Calculated properties

According to DD-r²SCANH+SOC, the thallium lithium zinc oxide TlLiZn3O4 in Cm, monoclinic has a calculated min. direct gap of 3.477 eV.
At the LDA level, ScAuCu intermetallic in Cmcm, orthorhombic (on the lattice of ScNiCu) shows a density of electronic states g(E) within roughly 0.2 eV on either side of the Fermi level of 0.489 states/eV per atom.
At the r²SCAN level, the yttrium gallium aluminum carbide Y2GaAlC in P4/mmm, tetragonal shows a cell volume per atom of 19.3 Å³/atom.
At the HSE06 level, the magnesium zinc selenide MgZn2Se3 in Pmn21, orthorhombic shows a calculated min. direct gap of 2.711 eV.
At the PBEsol level, the vanadium carbide V3C2 in R-3c, rhombohedral shows a bulk elastic modulus of 278 GPa.
At the vdW-DF3-opt2 level, the cesium vanadium nitride CsVN2 in Fd-3m, cubic shows a formation enthalpy of -1.00 eV atom⁻¹.
At the EV93 level, Ag2SeI4 in I4/m, tetragonal (on the lattice of Ag2TeI4) shows a calculated Eg of 1.56 eV.
At the r²SCAN+rVV10 level, TiZr3P2S4 in Pm, monoclinic (remark: doubtful: it includes the strain energy of another functional's geometry) shows a formation enthalpy of -1.64 eV atom⁻¹.
At the r²SCAN level, K2CsOI in P4/mmm (remark: without LO-TO splitting) shows a top zone-centre optical mode of 177 cm⁻¹.
At the r²SCAN level, Al2B3P4As in R3m, rhombohedral shows a wavenumber of the lowest-lying optical phonon at the Brillouin zone centre (negative if imaginary) of 84.16 cm⁻¹.
At the M06-SX level, Be2CdZn2S5 in R3m (+3% biaxial strain in the (11-20) plane) shows a calculated min. direct gap of 2.957 eV.
According to HSE06, Hg3ZnMg2Se3Te3 in Cm, monoclinic has a unit cell dimension a of 7.645 Å, a lattice constant b of 13.25 Å, a c-axis lattice parameter of 7.628 Å, a volumetric mass density of 6.092 g/cm^3, an average nearest-neighbour interatomic distance of 2.650 Å and a β (conventional cell) of 109.5 deg.
According to rVV10, V2SSe2Te in P3m1 has a density of electronic states g(E) within roughly 0.2 eV on either side of the Fermi level of 0.751 states/eV per atom, a spin polarisation of the electronic states near the Fermi level of 44.13 %, a G_VRH of 16.77 GPa, a modulus of elasticity (Hill average) of 42.37 GPa, a C11 of 67.19 GPa and a C12 of 9.81 GPa.
According to r²SCAN, MoRu2 intermetallic in P-6m2, hexagonal has an ab-plane electron-phonon resistivity at 300 K of 17.76 uOhm cm, a phonon-limited resistivity along the c axis at 300 K of 26.85 uOhm cm, an electron-phonon coupling constant λ of 0.811 and an electron mean free path λ (300 K) of 4.008 nm.
At the PBEsol level, GeS2 in I-42d, tetragonal (+2.4% biaxial strain in the (110) plane, other dimensions held) shows a wavenumber of the lowest-lying optical phonon at the Brillouin zone centre (negative if imaginary) of 82.51 cm⁻¹.
At the HSE06 level, Pb3Sn3SeS5 in Cm (+1.5% biaxial strain in the (100) plane) shows a calculated min. direct gap of 1.355 eV, an energy relative to the unstrained structure of 1.923 meV atom⁻¹ and an average in-plane stress (tensile positive) of 0.708 GPa.
At the HSE06 level, MgPdCuSi in F-43m shows a calculated Eg of 0.00 eV.
At the HSE06 level, Ta2Al3Sn intermetallic in Fmmm, orthorhombic shows a calculated Eg of 0.00 eV.
According to HSE06+D3, C2BrNO in P-1, triclinic has a unit cell dimension a of 4.230 Å, a lattice constant b of 6.969 Å, a c-axis lattice parameter of 7.695 Å, a volumetric mass density of 2.163 g/cm^3 and an average nearest-neighbour interatomic distance of 1.316 Å.
At the rev-vdW-DF2 level, AlBN2 in Cm, monoclinic (+0.75% biaxial strain in the (001) plane) shows a wavenumber of the lowest-lying optical phonon at the Brillouin zone centre (negative if imaginary) of 243.5 cm⁻¹, a directionally averaged lattice thermal conductivity κL at 300 K of 182.5 W/mK and a κl,avg (300 K, no isotope scattering) of 188.2 W/mK.
According to r²SCAN+SOC, TaV2C2 in R-3m has a formation enthalpy of -0.64 eV atom⁻¹.
According to PBEsol+D3(BJ), SrH2PbO2Br2 in Cm has a cell volume per atom of 18.0 Å³/atom.
According to MACE-MPA-0+D3(BJ) (machine-learned potential), Mg2SiGeO6 in C2/m, monoclinic has a bulk elastic modulus of 198 GPa.
At the PET-OMat-S (machine-learned potential) level, Ni5SiP in P4/mmm, tetragonal shows a G_VRH of 91.35 GPa, a modulus of elasticity (Hill average) of 238.7 GPa, a C11 of 301.1 GPa, a C12 of 148.2 GPa, a C13 of 163.9 GPa and a C33 of 294.2 GPa.
According to PBEsol, Mg2Zn2Se3Te in Cm (remark: doubtful) has a low-frequency dielectric constant of 9.3.
At the HSE12s level, HfIrRhIn intermetallic in I-4m2, tetragonal shows a calculated Eg of 0.00 eV.
At the r²SCAN level, ScLa3Se4O4 in C2, monoclinic (remark: doubtful: the cell and its end members may not have kept one structure) shows a ScSeO–LaSeO mixing energy (Cmce endmembers as reference) of 26.09 meV atom⁻¹.
According to OFR2, TaNi2Si2 in I4/mmm has a cell volume per atom of 12.6 Å³/atom.
According to HSE06, Na2Cu2ZrS4 in C2/m (remark: without LO-TO splitting) has a top zone-centre optical mode of 333 cm⁻¹.
According to HSE06, B4N2PAs in P3m1 (+2.25% shear strain between [11-20] and [0001]) (remark: doubtful) has a calculated min. direct gap of 0.595 eV.
According to HSEsol+SOC, Ti2PdNi3Al2 in P-4m2 (+3% shear strain between [001] and [100]) has a calculated Eg of 0.00 eV.
At the HSE06 level, Nb2VCN2 in I4/mmm, tetragonal shows a density of electronic states g(E) within roughly 0.2 eV on either side of the Fermi level of 0.350 states/eV per atom.